Calculated properties

MACE-MPA-0 (machine-learned potential) run on stannite SnAg₂ZnTe₄ finished: mean atomic volume = 33.2 Å³ per atom